Relaxed structures from a DFT study of Cl on C's site in C (Fd-3m)

They can include metastable forms and reference structures, such as a clean host or a free molecule. Learned potentials proposed many of the starting structures, and made any amorphous part.

A periodic cell (C215Cl, charge +2, net moment 1 μB), relaxed in HSE06:
216
Lattice="0 0 10.6793 0 -10.6793 0 10.6793 0 0" pbc="T T T"
C 7.583 -10.253 0.447
C 0.437 -10.242 0.445
C 4.007 -10.242 0.446
C 2.197 -8.482 0.447
C 9.345 -8.458 0.445
C 0.433 -6.673 0.443
C 7.573 -6.677 0.446
Cl 3.926 -6.596 0.365
C 5.813 -4.867 0.447
C 9.342 -4.892 0.443
C 2.175 -4.845 0.444
C 0.43 -3.1 0.442
C 4.004 -3.102 0.443
C 7.572 -3.107 0.445
C 2.223 -1.333 0.443
C 5.788 -1.335 0.445
C 9.346 -1.336 0.445
C 5.825 -8.494 0.463
C 3.125 -9.354 1.336
C 6.712 -9.382 1.341
C 10.234 -9.347 1.335
C 1.321 -7.562 1.332
C 8.461 -7.569 1.338
C 6.685 -5.795 1.336
C 10.228 -5.782 1.336
C 1.303 -3.972 1.34
C 4.893 -3.991 1.332
C 8.455 -4.004 1.335
C 3.112 -2.218 1.336
C 6.678 -2.224 1.335
C 10.229 -2.219 1.335
C 4.899 -0.451 1.338
C 8.464 -0.454 1.336
C 1.334 -0.445 1.335
C 2.974 -5.644 1.449
C 5.107 -7.776 1.545
C 5.795 -10.253 2.234
C 2.226 -10.237 2.227
C 9.349 -10.239 2.227
C 0.442 -8.458 2.227
C 7.583 -8.465 2.234
C 9.345 -6.675 2.227
C 0.431 -4.887 2.228
C 7.567 -4.895 2.227
C 2.217 -3.101 2.228
C 5.788 -3.112 2.227
C 9.342 -3.113 2.226
C 0.443 -1.333 2.226
C 4.006 -1.335 2.227
C 7.569 -1.339 2.227
C 4.024 -8.494 2.264
C 2.198 -6.678 2.252
C 5.825 -6.694 2.264
C 4.008 -4.867 2.252
C 8.464 -9.351 3.12
C 1.337 -9.345 3.115
C 3.125 -7.566 3.123
C 10.234 -7.565 3.117
C 1.314 -5.775 3.133
C 4.897 -5.795 3.123
C 8.458 -5.786 3.118
C 3.105 -3.984 3.133
C 6.676 -4.007 3.115
C 10.228 -4 3.118
C 1.331 -2.218 3.118
C 4.896 -2.224 3.117
C 8.455 -2.227 3.116
C 6.681 -0.455 3.12
C 3.117 -0.448 3.118
C 10.236 -0.446 3.116
C 4.903 -9.382 3.151
C 6.712 -7.572 3.151
C 4.008 -10.253 4.022
C 0.446 -10.236 4.005
C 7.569 -10.239 4.008
C 2.226 -8.457 4.006
C 5.795 -8.465 4.022
C 9.349 -8.458 4.008
C 0.437 -6.676 4.011
C 4.007 -6.677 4.012
C 7.583 -6.677 4.022
C 2.22 -4.889 4.013
C 5.788 -4.895 4.006
C 9.343 -4.893 4.006
C 0.442 -3.112 4.005
C 4.006 -3.107 4.011
C 7.566 -3.116 4.005
C 2.223 -1.334 4.006
C 5.788 -1.339 4.008
C 9.345 -1.336 4.005
C 6.681 -9.351 4.903
C 3.117 -9.349 4.897
C 10.236 -9.347 4.894
C 1.334 -7.565 4.894
C 4.899 -7.569 4.9
C 8.464 -7.567 4.903
C 3.114 -5.783 4.896
C 6.68 -5.786 4.897
C 10.231 -5.783 4.897
C 1.33 -4 4.897
C 4.896 -4.004 4.894
C 8.455 -4.004 4.894
C 3.114 -2.221 4.897
C 6.677 -2.227 4.894
C 10.234 -2.224 4.895
C 4.897 -0.454 4.903
C 1.335 -0.445 4.894
C 8.457 -0.447 4.896
C 2.223 -10.237 5.782
C 5.788 -10.239 5.788
C 9.345 -10.236 5.784
C 0.443 -8.456 5.781
C 4.006 -8.458 5.784
C 7.569 -8.458 5.788
C 2.223 -6.674 5.781
C 5.788 -6.675 5.784
C 9.346 -6.675 5.785
C 0.442 -4.892 5.783
C 4.005 -4.892 5.781
C 7.567 -4.893 5.782
C 2.222 -3.111 5.783
C 5.787 -3.113 5.781
C 9.344 -3.114 5.783
C 0.444 -1.334 5.783
C 4.006 -1.336 5.785
C 7.566 -1.336 5.784
C 1.331 -9.349 6.667
C 4.896 -9.347 6.673
C 8.455 -9.347 6.675
C 3.112 -7.567 6.667
C 6.678 -7.565 6.673
C 10.229 -7.565 6.668
C 1.33 -5.783 6.667
C 4.897 -5.782 6.667
C 8.458 -5.783 6.67
C 3.114 -4 6.667
C 6.679 -4 6.667
C 10.233 -4.003 6.672
C 1.333 -2.223 6.672
C 4.896 -2.219 6.668
C 8.456 -2.224 6.672
C 3.114 -0.448 6.67
C 6.677 -0.446 6.675
C 10.234 -0.446 6.672
C 2.217 -8.458 7.549
C 0.43 -6.673 7.548
C 5.789 -4.887 7.549
C 4.003 -3.1 7.548
C 0.442 -10.236 7.561
C 4.006 -10.242 7.556
C 7.566 -10.236 7.564
C 5.788 -8.458 7.561
C 9.342 -8.456 7.561
C 4.004 -6.673 7.551
C 7.572 -6.676 7.556
C 2.219 -4.889 7.554
C 9.344 -4.892 7.56
C 0.443 -3.112 7.561
C 7.566 -3.112 7.561
C 2.222 -1.334 7.56
C 5.787 -1.333 7.561
C 9.344 -1.334 7.562
C 3.105 -9.363 8.432
C 10.228 -9.349 8.449
C 1.303 -7.57 8.421
C 4.893 -7.562 8.44
C 3.112 -5.782 8.431
C 6.694 -5.775 8.432
C 10.228 -5.783 8.448
C 4.901 -3.972 8.421
C 8.458 -4 8.449
C 3.114 -2.219 8.448
C 6.679 -2.218 8.449
C 1.331 -0.448 8.449
C 6.676 -9.345 8.455
C 8.455 -7.565 8.452
C 1.332 -4.001 8.45
C 10.233 -2.223 8.451
C 4.896 -0.445 8.452
C 8.455 -0.445 8.453
C 2.22 -10.244 9.338
C 5.788 -10.237 9.344
C 9.343 -10.237 9.342
C 0.431 -8.458 9.335
C 4.008 -8.483 9.316
C 7.567 -8.457 9.344
C 2.175 -6.675 9.294
C 5.813 -6.678 9.316
C 9.342 -6.674 9.341
C 0.436 -4.889 9.337
C 7.574 -4.889 9.338
C 4.005 -4.845 9.294
C 2.219 -3.105 9.337
C 5.789 -3.101 9.335
C 9.344 -3.111 9.34
C 0.442 -1.334 9.34
C 4.005 -1.333 9.341
C 7.567 -1.334 9.342
C 2.974 -7.68 10.093
C 5.011 -5.644 10.093
C 1.314 -9.363 10.223
C 4.897 -9.354 10.244
C 8.458 -9.349 10.235
C 6.685 -7.566 10.244
C 10.228 -7.567 10.23
C 1.313 -5.782 10.231
C 8.457 -5.783 10.232
C 3.112 -3.983 10.231
C 6.694 -3.984 10.223
C 10.228 -4 10.232
C 1.33 -2.219 10.232
C 4.897 -2.218 10.23
C 8.458 -2.221 10.232
C 3.114 -0.448 10.232
C 6.68 -0.448 10.235
C 10.231 -0.448 10.232

A periodic cell (C215Cl, charge +1, net moment 2 μB), relaxed in HSE06:
216
Lattice="0 0 10.6793 0 -10.6793 0 10.6793 0 0" pbc="T T T"
C 1.993 -4.664 0.213
C 4.174 -6.785 0.333
C 0.443 -10.236 0.445
C 4.008 -10.237 0.443
C 7.572 -10.24 0.443
C 5.82 -8.483 0.44
C 9.344 -8.459 0.444
C 0.438 -6.67 0.449
C 7.576 -6.678 0.441
C 5.813 -4.892 0.44
C 9.342 -4.892 0.44
C 0.409 -3.077 0.439
C 4.002 -3.105 0.442
C 7.572 -3.109 0.442
C 2.224 -1.329 0.44
C 5.789 -1.332 0.442
C 9.338 -1.325 0.442
C 2.228 -8.457 0.457
C 3.117 -9.351 1.337
C 6.691 -9.359 1.335
C 10.217 -9.364 1.336
C 4.95 -7.609 1.332
C 8.458 -7.568 1.335
Cl 3.258 -5.785 1.334
C 6.694 -5.785 1.334
C 10.229 -5.785 1.334
C 1.294 -3.968 1.314
C 4.95 -3.961 1.336
C 8.458 -4.001 1.333
C 3.117 -2.219 1.331
C 6.691 -2.211 1.333
C 10.217 -2.206 1.331
C 1.335 -0.445 1.334
C 4.899 -0.445 1.334
C 8.454 -0.445 1.334
C 1.294 -7.601 1.353
C 2.224 -10.241 2.228
C 5.789 -10.238 2.225
C 9.338 -10.245 2.225
C 0.409 -8.492 2.228
C 4.002 -8.465 2.225
C 7.572 -8.461 2.226
C 5.813 -6.678 2.227
C 9.342 -6.678 2.227
C 0.438 -4.9 2.219
C 7.576 -4.892 2.226
C 2.228 -3.112 2.211
C 5.82 -3.086 2.227
C 9.344 -3.111 2.223
C 0.443 -1.334 2.223
C 4.008 -1.332 2.224
C 7.572 -1.33 2.224
C 4.173 -4.784 2.334
C 1.993 -6.905 2.454
C 1.328 -9.364 3.124
C 8.455 -9.351 3.118
C 4.897 -9.348 3.117
C 6.687 -7.57 3.119
C 10.218 -7.575 3.123
C 8.458 -5.786 3.117
C 3.122 -3.99 3.129
C 6.694 -3.999 3.12
C 10.234 -4.006 3.113
C 1.336 -2.227 3.112
C 4.905 -2.215 3.116
C 8.458 -2.223 3.116
C 3.117 -0.448 3.116
C 6.678 -0.445 3.116
C 10.233 -0.45 3.117
C 3.093 -7.609 3.158
C 1.294 -5.804 3.15
C 4.95 -5.783 3.157
C 0.442 -10.244 4.009
C 4.006 -10.24 4.009
C 7.565 -10.236 4.006
C 2.224 -8.495 4.044
C 5.787 -8.457 4.006
C 9.339 -8.461 4.01
C 0.409 -6.679 4.041
C 4.002 -6.676 4.014
C 7.572 -6.677 4.01
C 2.228 -4.908 4.006
C 5.82 -4.891 4.032
C 9.344 -4.895 4.008
C 0.447 -3.118 4.001
C 4.016 -3.103 4.016
C 7.574 -3.111 4.008
C 2.226 -1.337 4.004
C 5.79 -1.332 4.007
C 9.346 -1.337 4.005
C 3.115 -9.365 4.914
C 6.676 -9.347 4.896
C 10.234 -9.349 4.898
C 1.328 -7.575 4.912
C 4.897 -7.568 4.897
C 8.455 -7.569 4.9
C 3.117 -5.788 4.9
C 6.691 -5.786 4.908
C 10.217 -5.787 4.912
C 1.336 -4.007 4.891
C 4.905 -4.003 4.903
C 8.458 -4.003 4.896
C 3.117 -2.221 4.897
C 6.679 -2.223 4.895
C 10.236 -2.226 4.892
C 1.335 -0.45 4.897
C 4.899 -0.446 4.896
C 8.456 -0.446 4.895
C 2.226 -10.244 5.793
C 5.787 -10.236 5.784
C 9.345 -10.236 5.785
C 0.442 -8.46 5.793
C 4.006 -8.46 5.789
C 7.565 -8.457 5.785
C 2.224 -6.679 5.79
C 5.789 -6.676 5.787
C 9.338 -6.676 5.793
C 0.443 -4.896 5.785
C 4.008 -4.894 5.786
C 7.572 -4.895 5.789
C 2.226 -3.115 5.781
C 5.79 -3.111 5.787
C 9.346 -3.114 5.782
C 0.445 -1.337 5.782
C 4.008 -1.333 5.785
C 7.567 -1.334 5.784
C 1.335 -9.348 6.679
C 4.899 -9.347 6.674
C 8.456 -9.346 6.675
C 3.117 -7.567 6.676
C 6.678 -7.567 6.673
C 10.233 -7.568 6.678
C 1.335 -5.785 6.673
C 4.899 -5.785 6.673
C 8.454 -5.785 6.673
C 3.117 -4.003 6.671
C 6.678 -4.003 6.674
C 10.233 -4.002 6.669
C 1.335 -2.222 6.668
C 4.899 -2.223 6.673
C 8.456 -2.224 6.672
C 3.115 -0.445 6.673
C 6.677 -0.445 6.673
C 10.235 -0.445 6.673
C 0.445 -10.233 7.565
C 4.008 -10.236 7.562
C 7.567 -10.235 7.563
C 2.226 -8.455 7.565
C 5.79 -8.458 7.56
C 9.346 -8.456 7.565
C 0.443 -6.674 7.562
C 4.008 -6.675 7.561
C 7.572 -6.675 7.558
C 2.224 -4.891 7.557
C 5.789 -4.894 7.56
C 9.338 -4.893 7.553
C 0.442 -3.109 7.554
C 4.006 -3.11 7.558
C 7.565 -3.113 7.562
C 2.226 -1.326 7.554
C 5.787 -1.334 7.562
C 9.345 -1.333 7.561
C 3.117 -9.348 8.45
C 4.905 -7.567 8.444
C 3.117 -5.782 8.447
C 6.691 -5.784 8.439
C 10.217 -5.782 8.434
C 1.328 -3.995 8.434
C 4.897 -4.001 8.45
C 8.455 -4.001 8.447
C 3.115 -2.204 8.433
C 10.234 -2.221 8.449
C 6.679 -9.346 8.452
C 10.236 -9.343 8.455
C 1.336 -7.563 8.455
C 8.458 -7.567 8.451
C 6.676 -2.223 8.451
C 1.335 -0.44 8.45
C 4.899 -0.444 8.451
C 8.456 -0.444 8.452
C 2.226 -10.232 9.343
C 5.79 -10.238 9.34
C 9.346 -10.233 9.342
C 0.447 -8.452 9.346
C 4.016 -8.467 9.331
C 7.574 -8.459 9.339
C 2.228 -6.662 9.34
C 5.82 -6.679 9.314
C 9.344 -6.674 9.339
C 0.409 -4.891 9.306
C 4.002 -4.894 9.333
C 7.572 -4.893 9.337
C 2.224 -3.074 9.303
C 5.787 -3.113 9.341
C 9.339 -3.108 9.336
C 0.442 -1.325 9.338
C 4.006 -1.33 9.338
C 7.565 -1.333 9.341
C 4.905 -9.354 10.231
C 1.336 -9.342 10.235
C 8.458 -9.347 10.231
C 3.122 -7.58 10.218
C 6.694 -7.571 10.227
C 10.235 -7.564 10.234
C 1.294 -5.765 10.196
C 4.95 -5.787 10.189
C 8.458 -5.784 10.23
C 3.093 -3.96 10.189
C 6.687 -3.999 10.227
C 10.218 -3.995 10.223
C 1.328 -2.206 10.223
C 4.897 -2.221 10.23
C 8.455 -2.219 10.229
C 3.117 -0.443 10.231
C 6.678 -0.445 10.231
C 10.233 -0.441 10.23

A periodic cell (C215Cl, charge -2, net moment 1 μB), relaxed in HSE06:
216
Lattice="0 0 10.6793 0 -10.6793 0 10.6793 0 0" pbc="T T T"
C 4.146 -6.946 0.191
C 2.014 -4.717 0.266
C 0.442 -10.239 0.44
C 4.009 -10.246 0.435
C 7.577 -10.247 0.442
C 2.229 -8.47 0.427
C 5.828 -8.512 0.425
C 9.345 -8.456 0.439
C 0.45 -6.669 0.44
C 7.564 -6.68 0.441
C 9.341 -4.894 0.443
C 7.561 -3.117 0.45
C 2.222 -1.334 0.446
C 5.788 -1.338 0.447
C 9.336 -1.329 0.446
C 5.761 -4.918 0.467
C 0.419 -3.087 0.458
C 3.997 -3.121 0.47
C 3.116 -9.353 1.323
C 6.698 -9.369 1.324
C 10.227 -9.353 1.331
C 1.327 -7.574 1.334
C 4.939 -7.646 1.265
C 8.455 -7.565 1.33
C 6.669 -5.788 1.337
C 10.238 -5.783 1.332
C 1.315 -3.987 1.31
C 8.453 -4.005 1.337
C 3.112 -2.222 1.345
C 6.693 -2.206 1.344
C 10.214 -2.204 1.333
C 1.333 -0.445 1.333
C 4.898 -0.447 1.334
C 8.459 -0.443 1.333
Cl 3.584 -5.813 1.362
C 4.925 -3.938 1.406
C 2.225 -10.235 2.221
C 5.792 -10.237 2.221
C 9.342 -10.234 2.221
C 0.432 -8.47 2.212
C 4.008 -8.46 2.2
C 7.567 -8.455 2.219
C 5.771 -6.662 2.211
C 9.345 -6.672 2.221
C 0.45 -4.891 2.218
C 7.564 -4.892 2.229
C 2.223 -3.102 2.237
C 5.821 -3.068 2.245
C 9.342 -3.109 2.225
C 0.439 -1.328 2.225
C 4.007 -1.327 2.232
C 7.576 -1.323 2.226
C 2.078 -6.813 2.362
C 4.146 -4.642 2.495
C 1.336 -9.347 3.112
C 4.896 -9.341 3.105
C 8.456 -9.341 3.111
C 3.107 -7.576 3.125
C 6.671 -7.558 3.107
C 10.232 -7.562 3.111
C 1.327 -5.785 3.123
C 8.455 -5.782 3.114
C 6.693 -3.989 3.133
C 10.237 -4.003 3.111
C 1.332 -2.216 3.116
C 4.904 -2.195 3.139
C 8.46 -2.219 3.118
C 3.116 -0.439 3.116
C 6.681 -0.438 3.117
C 10.234 -0.44 3.114
C 4.939 -5.716 3.195
C 3.122 -3.919 3.2
C 0.445 -10.231 4.002
C 4.007 -10.231 4.004
C 7.568 -10.228 4.002
C 2.235 -8.47 4.019
C 9.346 -8.451 4
C 5.784 -8.447 3.996
C 0.432 -6.664 4.019
C 4.008 -6.651 4.009
C 7.567 -6.67 4.004
C 2.229 -4.878 4.019
C 9.345 -4.891 4.005
C 0.445 -3.111 4.005
C 7.576 -3.105 4.014
C 2.224 -1.324 4.011
C 5.792 -1.319 4.015
C 9.348 -1.33 4.005
C 5.828 -4.876 4.06
C 4.001 -3.051 4.068
C 3.116 -9.352 4.9
C 6.676 -9.34 4.889
C 10.236 -9.341 4.89
C 1.336 -7.563 4.896
C 4.896 -7.556 4.89
C 8.456 -7.562 4.89
C 3.116 -5.774 4.901
C 6.698 -5.775 4.918
C 10.227 -5.782 4.902
C 1.333 -3.999 4.902
C 4.906 -3.98 4.928
C 8.461 -4 4.9
C 3.117 -2.189 4.929
C 6.68 -2.218 4.903
C 10.236 -2.222 4.895
C 1.334 -0.44 4.895
C 4.899 -0.436 4.899
C 8.457 -0.441 4.894
C 2.227 -10.236 5.785
C 5.788 -10.232 5.781
C 9.347 -10.233 5.782
C 0.445 -8.454 5.78
C 4.007 -8.455 5.779
C 7.568 -8.454 5.777
C 2.225 -6.672 5.784
C 5.792 -6.672 5.786
C 9.342 -6.672 5.783
C 0.442 -4.891 5.788
C 4.009 -4.886 5.795
C 7.577 -4.893 5.796
C 2.224 -3.106 5.795
C 5.791 -3.104 5.803
C 9.347 -3.112 5.787
C 0.446 -1.333 5.784
C 4.005 -1.319 5.8
C 7.569 -1.332 5.787
C 4.899 -9.35 6.664
C 1.334 -9.346 6.668
C 8.457 -9.345 6.67
C 3.116 -7.567 6.668
C 6.681 -7.568 6.667
C 10.234 -7.565 6.668
C 1.333 -5.784 6.673
C 4.898 -5.785 6.675
C 8.459 -5.784 6.671
C 3.114 -4.003 6.681
C 6.679 -4.002 6.683
C 10.232 -4.003 6.676
C 1.333 -2.222 6.677
C 4.898 -2.221 6.685
C 8.456 -2.225 6.678
C 3.115 -0.444 6.672
C 6.677 -0.446 6.674
C 10.235 -0.445 6.673
C 4.005 -10.251 7.547
C 5.792 -8.466 7.547
C 0.446 -10.235 7.561
C 7.569 -10.238 7.56
C 2.224 -8.462 7.552
C 9.348 -8.456 7.559
C 0.439 -6.676 7.556
C 4.007 -6.683 7.556
C 7.576 -6.677 7.552
C 2.222 -4.897 7.563
C 5.788 -4.898 7.566
C 9.336 -4.897 7.557
C 0.444 -3.115 7.565
C 4.004 -3.115 7.57
C 7.565 -3.116 7.571
C 2.226 -1.33 7.558
C 5.787 -1.34 7.568
C 9.346 -1.337 7.565
C 3.117 -9.38 8.417
C 6.68 -9.354 8.446
C 10.236 -9.346 8.45
C 1.332 -7.567 8.444
C 4.904 -7.59 8.423
C 8.46 -7.569 8.447
C 6.693 -5.795 8.434
C 10.214 -5.784 8.433
C 1.331 -4.007 8.448
C 3.111 -2.213 8.442
C 4.898 -0.457 8.449
C 3.112 -5.796 8.45
C 4.888 -4.016 8.464
C 8.451 -4.007 8.457
C 6.672 -2.232 8.46
C 10.233 -2.228 8.456
C 1.333 -0.449 8.45
C 8.456 -0.449 8.453
C 5.791 -10.254 9.332
C 2.224 -10.246 9.334
C 9.347 -10.238 9.34
C 0.445 -8.456 9.339
C 4.001 -8.519 9.28
C 7.576 -8.465 9.334
C 2.223 -6.688 9.33
C 5.821 -6.696 9.297
C 9.342 -6.676 9.337
C 0.419 -4.909 9.315
C 3.997 -4.922 9.35
C 7.561 -4.901 9.345
C 2.233 -3.1 9.328
C 9.34 -3.118 9.346
C 0.444 -1.337 9.344
C 4.004 -1.342 9.343
C 7.565 -1.342 9.345
C 5.777 -3.126 9.354
C 3.122 -7.651 10.148
C 1.333 -9.353 10.228
C 4.906 -9.379 10.208
C 8.461 -9.351 10.228
C 6.693 -7.584 10.217
C 10.237 -7.562 10.231
C 4.925 -5.857 10.166
C 1.315 -5.761 10.216
C 8.453 -5.788 10.233
C 3.078 -4 10.228
C 6.661 -4.017 10.245
C 10.225 -4.004 10.232
C 1.331 -2.22 10.235
C 4.888 -2.236 10.245
C 8.451 -2.228 10.235
C 3.114 -0.453 10.231
C 6.679 -0.455 10.231
C 10.232 -0.448 10.231
